Compound & System & Method & Remark & Result \\
\hline
α-cristobalite SiO2(101) with 4.9 single silanols per nm² & band of the O-C stretch of CH3 bonded to O (mixed with the skeletal bend at Hf bonded to five O; the 3rd highest in wavenumber of 3 such; one mode per cell) at the reacting site after the step O-H* + Hf(OMe)4 → O-Hf(OMe)3* + MeOH, 1.6 nm² cell & PBEsol & not checked against measurements; the product may have lower forms & infrared intensity (per cell, field normal to the surface) 7.4 km/mol \\
clean Si(001)-2×1 & band of the Ge-Si stretch of SiH bonded to two Cl and Ge (mixed with the skeletal bend at SiH bonded to two Cl and Ge; one mode per cell) at the reacting site after the step SiH2Cl2(g) → SiHCl2* + H* (at the two atoms of one dimer (bare Ge and bare Ge)), 2.4 nm² cell & PBEsol & not checked against measurements; the product may have lower forms; rough, from few k-points & infrared intensity (per cell, summed over both in-plane directions) 1.6 km/mol \\
(-111) facet of monoclinic HfO2 hydroxylated to 2.3 terminal and 2.3 bridging OH sites per nm² & band of the skeletal bend at Mo bonded to five C and O (mixed with the skeletal bend at O bonded to C and Hf; the highest in wavenumber of 3 such; one mode per cell) at the reacting site after the step Mo(CO)6 → Mo(CO)5* + CO, computational cell 1.3 nm² in area & PBEsol & not checked against measurements; the product may have lower forms & infrared intensity (per cell, field normal to the surface) 36 km/mol \\
β-Si3N4(0001) with 6.0 NH2 and 6.0 NH per nm² & band of the Si-N stretch of NH2 bonded to Si (mixed with the motion of the slab's own bonds; bend of NH bonded to two Si; one mode per cell) at the reacting site after the step N-HfCl3* + NH3 → N-HfCl2(NH2)* + HCl (earlier: HfCl4 binds at N-H and loses Cl as HCl), 1.5 nm² cell & PBEsol & not checked against measurements; the product may have lower forms & infrared intensity (per cell, field normal to the surface) 1.5 km/mol \\
hydroxylated α-Al2O3(0001) (15.3 bridging OH/nm²) & band of the O-H stretch of hydrogen-bonded OH bonded to two Al and Hf (one mode per cell) at the reacting site after the step O-H* + Hf(OMe)4 → O-Hf(OMe)3* + MeOH, computational cell 1.4 nm² in area & PBEsol & not checked against measurements; the product may have lower forms; rough, from few k-points & infrared intensity (per cell, summed over both in-plane directions) 270 km/mol \\
Ge(100)-(2×1), with one H on each dimer atom & band of the C-H stretch of CH2 bonded to C and N (mixed with the symmetric C-H stretch of CH3 bonded to N; antisymmetric C-H stretch of CH2 bonded to C and N; the lower in wavenumber of 2 such; one mode per cell) at the reacting site after the step Ge-H* + Hf(NEtMe)4 → Ge-Hf(NEtMe)3* + HNEtMe, 1.3 nm² cell & r2SCAN+rVV10 & not checked against measurements; this method's intensities are noisy on Si and Ge, and weak ones by twofold or more; the product may have lower forms & infrared intensity (per cell, field normal to the surface) 0.1 km/mol \\
AlN(10-10) with 1 ML NH2 atop surface Al and 1 ML H atop surface N (one per site) & band of the antisymmetric deformation of CH3 bonded to Si (6 modes per cell) at the reacting site after the step N-H* + SiMe3(NMe2) → N-SiMe3* + HNMe2, computational cell 0.9 nm² in area & r2SCAN+rVV10 & not checked against measurements; the product may have lower forms & infrared intensity (per cell, field normal to the surface) 11 km/mol \\